crystal  system  method  remark  result
adsorbed cyclo-CCCH₂CH₂CHCHCH₂CH₂ on the (100) surface of iridium  -  rev-vdW-DF2  -  net Bader charge of the adsorbate -0.45 e; work function change upon adsorption at one adsorbate per 1.19 nm² -1.10 eV; ω_max of the adsorbate (harmonic) 3002 cm⁻¹
CoCp2 adsorbed on hydroxylated bixbyite In2O3(111), with 3.4 bridging OH per nm²  undissociated, 0.56 molecules/nm²  r²SCAN+rVV10  the gap nearly closes, so it's sensitive to the cell and method  net Bader charge of the adsorbate 0.43 e; vacuum level shift ΔE_vac due to adsorption -0.92 eV; modulus of the adsorbate's Hirshfeld-projected spin magnetic moment 0.51 Bohr magnetons
CH₃ adsorbed on Ru(0001) precovered with 2.9 tmm per nm²  1.02 nm² cell, tmm: trimethylenemethane  rev-vdW-DF2  -  net Bader charge of the adsorbate -0.32 e; adsorbate-induced work function change 0.00 eV; ω_max of the adsorbate (harmonic) 2844 cm⁻¹
CH₃CHOH(ads) on Rh(111) with an initial acetylacetonate coverage of 1.9 per nm²  1.57 nm² cell, acac: acetylacetonate  rev-vdW-DF2  -  net Bader charge of the adsorbate -0.05 e; adsorbate-induced work function change -0.08 eV; ω_max of the adsorbate (harmonic) 3005 cm⁻¹
MoO₂ adsorbed on Si-terminated Mo₃Si(110) precovered with 8.9 O per nm²  cell cross-section 1.35 nm^2  rev-vdW-DF2  the surface itself rearranges; the layer rearranges into a lower form than its reference; the layer has a lower arrangement that the search missed  net Bader charge of the adsorbate -1.45 e; adsorbate-induced work function change 0.03 eV; ω_max of the adsorbate (harmonic) 691 cm⁻¹
Zr(cyclo[CCHCHCHCH])Cp adsorbed on Al-terminated D023-ZrAl3(110)  -  rev-vdW-DF2  an adsorbate's ring lies on the surface, and has nearly left its metal  net Bader charge of the adsorbate -0.49 e; work function change upon adsorption at one adsorbate per 2.45 nm² -0.21 eV; ω_max of the adsorbate (harmonic) 3157 cm⁻¹
SiMe4 adsorbed on bare GaN(10-10)  coverage 1.01 per nm², intact  r²SCAN+rVV10  -  net Bader charge of the adsorbate 0.03 e; vacuum level shift ΔE_vac due to adsorption -0.72 eV
TaBr5 adsorbed on Si-terminated TaSi2(10-12) precovered with 6.5 I per nm²  1.53 nm² cell  rev-vdW-DF2  the surface itself rearranges; an adsorbed state may be short-lived; the search may have missed a lower arrangement of the layer  net Bader charge of the adsorbate -0.07 e; adsorbate-induced work function change -0.06 eV; ω_max of the adsorbate (harmonic) 272 cm⁻¹
MoO₂Cl₂/graphite(0001)  undissociated, 0.77 molecules/nm²  r²SCAN+rVV10  -  net Bader charge of the adsorbate -0.06 e; work function shift upon adsorption 0.53 eV
Ru/Si-terminated CsCl-type RuSi(110) precovered with 14.4 Si per nm², with CHCHCHC adsorbed  cell cross-section 0.97 nm^2  rev-vdW-DF2  the surface itself rearranges  net Bader charge of the adsorbate -2.11 e; adsorbate-induced work function change -0.21 eV; ω_max of the adsorbate (harmonic) 3112 cm⁻¹
atomic Cl adsorbed on Al-terminated Al₃Ta(110) precovered with 17.2 Al per nm²  cell cross-section 1.4 nm^2  rev-vdW-DF2  -  net Bader charge of the adsorbate -0.89 e; adsorbate-induced work function change 0.00 eV; ω_max of the adsorbate (harmonic) 224 cm⁻¹
ScI3 adsorbed on Al/Sc-terminated Al3Sc(111) precovered with 5.2 C2H5 per nm²  1.16 nm² cell  rev-vdW-DF2  -  net Bader charge of the adsorbate -0.07 e; adsorbate-induced work function change 1.63 eV; ω_max of the adsorbate (harmonic) 286 cm⁻¹
CuCl on copper-covered, Al-terminated θ-CuAl₂(001) (Cu coverage 5.5 nm⁻²)  cell cross-section 1.46 nm^2  rev-vdW-DF2  an adsorbed state may be short-lived; the layer has a lower arrangement that the search missed  net Bader charge of the adsorbate -1.14 e; adsorbate-induced work function change 0.15 eV; ω_max of the adsorbate (harmonic) 267 cm⁻¹
SiCl₄(ads) on Si-terminated t-WSi₂(112) with preadsorbed Si (14.5 nm⁻²)  cell cross-section 1.24 nm^2  rev-vdW-DF2  an adsorbed state may be short-lived; the search may have missed a lower arrangement of the layer  net Bader charge of the adsorbate -0.04 e; adsorbate-induced work function change -0.13 eV; ω_max of the adsorbate (harmonic) 591 cm⁻¹
AlMe2(OiPr) adsorbed on Si(111), with one Cl on each top Si atom  undissociated, 0.87 molecules/nm²  r²SCAN+rVV10  at best metastable, as a reacted form is lower in r2SCAN+rVV10  net Bader charge of the adsorbate 0.02 e; vacuum level shift ΔE_vac due to adsorption 0.05 eV
CH4 adsorbed on fluorinated wurtzite ZnO(0001), with 5.6 bridging F per nm²  coverage 0.92 per nm², intact  r²SCAN+rVV10  the slab has an unscreened polarization field  net Bader charge of the adsorbate 0.02 e; vacuum level shift ΔE_vac due to adsorption -0.21 eV
OH(ads) on I-precovered Mo(321) with an I areal density of 6.3 × 10^14 cm⁻²  cell cross-section 1.11 nm^2  rev-vdW-DF2  -  net Bader charge of the adsorbate -0.59 e; adsorbate-induced work function change -0.02 eV; ω_max of the adsorbate (harmonic) 3611 cm⁻¹
SiH₃N(CH₃)₂ adsorbed on Si-terminated PtSi(011) (axes b < a < c) precovered with 15.8 Si per nm²  cell cross-section 1.58 nm^2  rev-vdW-DF2  the surface itself rearranges; the search may have missed a lower arrangement of the layer  net Bader charge of the adsorbate -0.02 e; adsorbate-induced work function change -0.95 eV; ω_max of the adsorbate (harmonic) 3034 cm⁻¹
MoF₆/AlN(10-10), clean surface  undissociated, 1.08 molecules/nm²  r²SCAN+rVV10  the program warned about an electronic state; the gap nearly closes, so it's sensitive to the cell and method; at best metastable, as a reacted form is lower in r2SCAN+rVV10  net Bader charge of the adsorbate -1.01 e; vacuum level shift ΔE_vac due to adsorption 0.52 eV; modulus of the adsorbate's Hirshfeld-projected spin magnetic moment 1.03 Bohr magnetons
Ti(C₆H₆)₂ adsorbed on the CH₃-precovered, Si-terminated C54-TiSi₂(111) surface (7.7 CH₃/nm²)  cell cross-section 1.82 nm^2  rev-vdW-DF2  the surface itself rearranges  net Bader charge of the adsorbate 0.06 e; adsorbate-induced work function change -0.26 eV; ω_max of the adsorbate (harmonic) 3126 cm⁻¹
CH₃-precovered (3.5 nm⁻²), Si-terminated NiSi₂(111) with adsorbed SiCl₃  cell cross-section 1.15 nm^2  rev-vdW-DF2  -  net Bader charge of the adsorbate -0.33 e; adsorbate-induced work function change 0.49 eV; ω_max of the adsorbate (harmonic) 517 cm⁻¹
acetic acid adsorbed on amorphous Ta2O5 with 4.7 OH per nm²  undissociated, 0.79 molecules/nm²  r²SCAN+rVV10  one small patch, and a learned potential made the glass; the surface is metastable, as it has a lower form; at best metastable, as a reacted form is lower in r2SCAN+rVV10  net Bader charge of the adsorbate 0.04 e; vacuum level shift ΔE_vac due to adsorption -0.17 eV
SiI₂N(CH₃)₂ on Si/Ti-terminated Ti₅Si₃(0001)  -  rev-vdW-DF2  the program warned about an electronic state; some starts fell apart, so it may be short-lived  net Bader charge of the adsorbate -0.83 e; work function change upon adsorption at one adsorbate per 1.44 nm² -0.33 eV; ω_max of the adsorbate (harmonic) 3032 cm⁻¹
phenylamine on clean TaC(100)  undissociated, 0.78 molecules/nm²  r²SCAN+rVV10  -  net Bader charge of the adsorbate 0.00 e; work function shift upon adsorption -0.63 eV